According to LAK on r²SCAN geometries, an O atom (bonded to 1 Ga and 2 Zn; 3.33 Å from the defect) at an O vacancy holding one H (charge +1; as H on metal; the missing O was bonded to 1 In, 1 Ga and 2 Zn; nearest metals Ga at 1.9 Å, In at 2.2 Å, Zn at 2.3 Å, Zn at 2.5 Å and Zn at 3.6 Å) in amorphous InGaZnO₄ quenched at 270 K/ps (remark: such values missed their lab check; a learned potential made the glass; includes a lasting rearrangement of the glass) has a nuclear quadrupole coupling constant C_Q of ¹⁷O of 4.75 MHz.